Computed values

Calculations on I substituting for Te in Y5Ni2Te (space group Fmmm) (1 in 4) with r2SCAN yield a substitution energy E$_{sub}$ of 1.29 eV.

With PBEsol, we obtain for CuCo$_{2}$Sn$_{2}$ (space group Pmma) a heat of formation of -0.12 eV atom⁻¹.

Calculations on a neutral Ag-on-Au antisite (site 3 of 3) in La2Au4AgGe3 (space group P-4m2) (30-atom cell) with r2SCAN+rVV10+SOC yield a mean density of states in a window of roughly ±0.4 eV centred on E$_{F}$ of 0.406 states/eV per atom.

With HSE06, we obtain for a neutral germanium monovacancy (V$_{Ge}$) (site 6 of 11) in Sn$_{4}$Ge$_{11}$Si (space group P3m1) (48 atoms per supercell) a mean density of states in a window of roughly ±0.4 eV centred on E$_{F}$ of 0.134 states/eV per atom.

Calculations on a neutral gallium monovacancy (V$_{Ga}$) (next to 3 P) in Ga$_{4}$NP$_{2}$Sb (space group P3m1) (32 atoms per supercell) with r2SCAN yield a maximum host-atom displacement of 2.145 angstrom.

With r2SCAN, we obtain for the (11$\bar{2}$0) face of BaCu$_{2}$Si (space group P6$_{3}$/mmc) (film 10.3 angstroms in thickness) (remark: doubtful) a mean density of states in a window of roughly ±0.2 eV centred on E$_{F}$ of 0.295 states/eV per atom.

With r2SCAN, we obtain for Zn$_{3}$Cd$_{5}$SeTe$_{7}$ (space group Pmm2) a reciprocal of the direction-averaged inverse hole effective mass of 0.225 mₑ, a 50th-percentile optical transition energy of 4.734 eV and an excess enthalpy over a mechanical mixture of Pmm2 Zn$_{8}$SeTe$_{7}$ and Pmm2 Cd$_{8}$SeTe$_{7}$ of 11.03 meV/atom.

Calculations on SrMg$_{2}$Bi$_{2}$ (space group C2/m) with r2SCAN yield a minimum interatomic distance of 2.940 angstrom.

Calculations on SnSi$_{7}$C$_{8}$ (space group R3m) with r2SCAN yield a heat of formation of -0.14 eV atom⁻¹.

With r2SCAN+rVV10, we obtain for the (1 1 1) face of La$_{2}$NiGa$_{6}$ (space group Fm$\bar{3}$m) (film 5.1 angstroms in thickness) an E$_{surf}$ of 1.26 J/m².

Calculations on Sc3TeSe (space group P21/m) with SevenNet-0 (machine-learned potential) yield an average volume per atom of 22.4 Å³ per atom.

With HSE06, we obtain for a bromine-on-selenium substitution (Br$_{Se}$) (site 2 of 2) in Zn$_{4}$SSe$_{3}$ (space group I$\bar{4}$2m) (1 of 12 replaced) a computed largest energy gap near the Fermi level of 2.456 eV and a computed HOMO-LUMO energy gap ΔE$_{HL}$ of 0.000 eV.

With PBEsol, we obtain for Ca2CuNiSi4 (space group Imm2) an average volume per atom of 17.3 Å³ per atom.

Calculations on TiNi$_{6}$Ga (space group P4/mmm) with WC yield a mean density of states in a window of roughly ±0.4 eV centred on E$_{F}$ of 0.816 states/eV per atom.

Calculations on MgTi$_{3}$O$_{6}$ (space group R$\bar{3}$) with LDA (remark: doubtful: the gap is so narrow that the bands may be inverted) yield a reciprocal of the direction-averaged inverse hole effective mass of 2.239 mₑ.

Calculations on Pb$_{2}$FeNbO$_{6}$ (space group Fm$\bar{3}$m) with HSE06 yield a magnetic moment per atom of 0.50 μ_B/atom.

Calculations on a neutral gold monovacancy (V$_{Au}$) (site 3 of 3) in HfAu$_{5}$ (space group C2/m) (Au-rich limit, 36-atom supercell) with r2SCAN yield a formation energy of 0.94 eV.

Calculations on a neutral Ba interstitial in Ba2SrCaSe4 (space group P2/m) (32-atom cell, from the pure elements) with HSE06 (remark: doubtful: it includes the strain energy of another functional's geometry) yield a formation energy of 2.98 eV.

With HSE06, we obtain for the (1 1 0) face of Sn$_{3}$AsTe$_{2}$ (space group I4/mmm) (film 6.1 angstroms in thickness) (remark: doubtful: it includes the strain energy of another functional's geometry) an E$_{surf}$ of 0.13 J/m².

Calculations on the (0 0 1) face of RuSeTe (space group P2$_{1}$/c) (film 12.3 angstroms in thickness) with HISS+SOC yield a computed E$_{gap}$ of 1.85 eV.

With MACE-MPA-0 (machine-learned potential), we obtain for the (101) surface of RhIn2 (space group I4/mcm) (4.3 Å film) (remark: doubtful: the cells may differ in a second way, such as a distortion that only some of them made, so their differences needn't come from the stated change) an E$_{surf}$ of 0.79 J/m².

With HSE06, we obtain for the (0 1 0) face of Zr$_{2}$ZnSi (space group Amm2) (film 3.8 angstroms in thickness) a computed E$_{gap}$ of 0.00 eV.

With LAK, we obtain for a bromine-on-selenium substitution (Br$_{Se}$) in Ag$_{3}$NO$_{3}$Se (space group R3c) (1 of 4 replaced) a total spin magnetic moment of the cell of 1 μ_B and a largest local spin magnetic moment μ$_{spin}$ of 0.204 μ_B.

Calculations on Cr$_{2}$Sn$_{3}$Si (space group C2) with r2SCAN (remark: not the ground state; doubtful: it relaxed to a cell whose proportions differ from the given one's by over 8%) yield a heat of formation of 0.35 eV atom⁻¹.